Computed values

Formula & Case & Functional & Remark & Result \\
\hline
amorphous In-Ga-Zn oxide (In:Ga:Zn = 1:3:2) & Ga atom (bonded to 4 O; 3.20 Å from the defect) at an O vacancy holding one H (charge +1; as H on metal; the missing O was bonded to 2 Ga and 1 Zn; nearest metals Ga at 2.0 Å, Ga at 2.0 Å, Zn at 2.9 Å, Ga at 3.2 Å and Ga at 3.3 Å) & HSE06 on r²SCAN geometries & such values missed their lab check; a learned potential made the glass & ⁷¹Ga C_Q 21.7 MHz \\
non-crystalline InGaZnO4 formed by cooling at 270 kelvin per picosecond & Ga atom (bonded to 4 O; 3.48 Å from the defect) at interstitial H (charge -1; as H on metal; nearest metals Ga at 1.5 Å, Zn at 2.5 Å, In at 2.6 Å, Zn at 2.9 Å and In at 3.3 Å) & r2SCAN meta-GGA & such values missed their lab check; a learned potential made the glass; usually not the lowest form at this charge & ⁷¹Ga C_Q -15.5 MHz; quadrupole asymmetry parameter η 0.76 \\
amorphous indium gallium zinc oxide with an atomic ratio of In:Ga:Zn = 2:3:1 & Ga atom (bonded to 5 O and 1 H; to 5 O without the defect; 2.10 Å from the defect) at an O vacancy holding one H (charge -1; as H on metal; the missing O was bonded to 1 In, 2 Ga and 1 Zn; nearest metals Zn at 1.5 Å, Ga at 1.8 Å, Ga at 2.1 Å, Zn at 2.6 Å and In at 3.6 Å) & HSE06 on r²SCAN geometries & such values missed their lab check; a learned potential made the glass; metals trap two of the electrons, and in HSE06 such forms are almost never as stable as charge +1 & ⁷¹Ga C_Q 21.6 MHz \\
amorphous In-Ga-Zn oxide (In:Ga:Zn = 4:2:3) & Ga atom (bonded to 6 O; to 5 O without the defect; 3.86 Å from the defect) at interstitial H (charge -1; as H on metal; nearest metals Zn at 1.6 Å, Zn at 2.0 Å, Ga at 2.5 Å, In at 3.2 Å and In at 3.2 Å) & LAK on r²SCAN geometries & such values missed their lab check; a learned potential made the glass; usually not the lowest form at this charge & ⁷¹Ga C_Q 20.5 MHz \\
amorphous Ga-Zn oxide (Ga:Zn = 5:1) & Ga atom (bonded to 4 O; 3.54 Å from the defect) at an O vacancy holding one H (charge +1; as H on metal; the missing O was bonded to 3 Ga; nearest metals Ga at 1.7 Å, Ga at 1.8 Å, Ga at 2.2 Å, Ga at 3.5 Å and Ga at 3.5 Å) & HSE06 on r²SCAN geometries & such values missed their lab check; a learned potential made the glass & ⁷¹Ga C_Q -19.9 MHz \\
a-In-Ga-O (cation ratio In:Ga = 1:5) & Ga atom (bonded to 4 O; 2.97 Å from the defect) at an O vacancy (charge 0; the missing O was bonded to 1 In and 3 Ga; nearest metals Ga at 1.3 Å, In at 2.2 Å, Ga at 2.4 Å, Ga at 3.0 Å and In at 3.5 Å) & r2SCAN meta-GGA & such values missed their lab check; a learned potential made the glass & ⁷¹Ga C_Q 13.4 MHz; quadrupole asymmetry parameter η 0.75 \\
amorphous In-Ga-Zn oxide (In:Ga:Zn = 1:2:1) & Ga atom (bonded to 5 O; to 4 O without the defect; 2.95 Å from the defect) at interstitial H (charge -1; as a hydroxyl; nearest metals In at 2.5 Å, In at 2.6 Å, In at 2.6 Å, Ga at 2.9 Å and In at 3.0 Å) & LAK on r²SCAN geometries & such values missed their lab check; a learned potential made the glass; it may ionize in a larger cell; metals trap two of the electrons, and in HSE06 such forms are almost never as stable as charge +1; includes a lasting rearrangement of the glass & ⁷¹Ga C_Q 25.0 MHz \\
amorphous indium gallium zinc oxide with an atomic ratio of In:Ga:Zn = 2:1:1 & Ga atom (bonded to 4 O; 3.80 Å from the defect) at an O vacancy holding two H (charge +2; as one H on metal and a hydroxyl; the missing O was bonded to 3 In and 1 Zn; nearest metals Zn at 1.8 Å, In at 2.1 Å, In at 2.4 Å, In at 2.4 Å and Ga at 3.8 Å) & r2SCAN meta-GGA & such values missed their lab check; a learned potential made the glass & ⁷¹Ga C_Q 25.4 MHz; quadrupole asymmetry parameter η 0.37 \\
amorphous indium gallium zinc oxide with an atomic ratio of In:Ga:Zn = 2:2:1 & Ga atom (bonded to 5 O; 2.50 Å from the defect) at interstitial H (charge +1; as a hydroxyl; nearest metals Ga at 2.3 Å, Ga at 2.5 Å, Ga at 2.6 Å, In at 2.7 Å and In at 3.5 Å) & HSE06 on r²SCAN geometries & such values missed their lab check; a learned potential made the glass; includes a lasting rearrangement of the glass & ⁷¹Ga C_Q -22.7 MHz \\
a-Ga-Zn-O (cation ratio Ga:Zn = 2:1) & Ga atom (bonded to 4 O; 3.70 Å from the defect) at an O vacancy holding one H (charge -1; as H on metal; the missing O was bonded to 2 Ga and 1 Zn; nearest metals Ga at 1.3 Å, Ga at 2.0 Å, Zn at 2.1 Å, Ga at 3.1 Å and Ga at 3.3 Å) & LAK on r²SCAN geometries & such values missed their lab check; a learned potential made the glass; metals trap two of the electrons, and in HSE06 such forms are almost never as stable as charge +1; the sign means little, as η is near 1 & ⁷¹Ga C_Q 21.8 MHz \\
a-In-Ga-O (cation ratio In:Ga = 1:1) & Ga atom (bonded to 4 O at 1.82 to 1.92 Å), no defects, quench #4 & LAK on r²SCAN geometries & such values missed their lab check; a learned potential made the glass & ⁷¹Ga C_Q -11.2 MHz \\
amorphous Ga-Zn oxide (Ga:Zn = 1:1) & Ga atom (bonded to 4 O; 3.09 Å from the defect) at an O vacancy (charge 0; the missing O was bonded to 1 Ga and 2 Zn; nearest metals Ga at 1.4 Å, Zn at 1.6 Å, Zn at 2.2 Å, Ga at 3.1 Å and Ga at 3.5 Å) & LAK on r²SCAN geometries & such values missed their lab check; a learned potential made the glass & ⁷¹Ga C_Q 17.0 MHz \\
a-Ga-Zn-O (cation ratio Ga:Zn = 1:2) & Ga atom (bonded to 4 O at 1.80 to 1.91 Å), no defects, quench #2 & r2SCAN meta-GGA & such values missed their lab check; a learned potential made the glass & ⁷¹Ga C_Q -18.9 MHz; quadrupole asymmetry parameter η 0.83 \\
amorphous indium gallium zinc oxide with an atomic ratio of In:Ga:Zn = 3:2:1 & Ga atom (bonded to 4 O; 3.10 Å from the defect) at interstitial H (charge -1; as a hydroxyl; nearest metals Ga at 2.4 Å, In at 2.8 Å, In at 2.9 Å, In at 3.1 Å and Ga at 3.1 Å) & LAK on r²SCAN geometries & such values missed their lab check; a learned potential made the glass; metals trap two of the electrons, and in HSE06 such forms are almost never as stable as charge +1; includes a lasting rearrangement of the glass & ⁷¹Ga C_Q 24.3 MHz \\
amorphous indium gallium zinc oxide with an atomic ratio of In:Ga:Zn = 1:4:1 & Ga atom (bonded to 6 O; 2.51 Å from the defect) at interstitial H (charge +1; as a hydroxyl; nearest metals Ga at 2.4 Å, Ga at 2.5 Å, Ga at 2.6 Å, Ga at 2.6 Å and In at 2.7 Å) & LAK on r²SCAN geometries & such values missed their lab check; a learned potential made the glass & ⁷¹Ga C_Q -12.2 MHz \\
amorphous Ga2O3 (a-Ga2O3) & Ga atom (bonded to 4 O; 3.73 Å from the defect) at an O vacancy holding two H (charge 0; as two H on metals; the missing O was bonded to 3 Ga; nearest metals Ga at 1.8 Å, Ga at 1.8 Å, Ga at 2.5 Å, Ga at 3.1 Å and Ga at 3.5 Å) & LAK on r²SCAN geometries & such values missed their lab check; a learned potential made the glass & ⁷¹Ga C_Q 31.8 MHz \\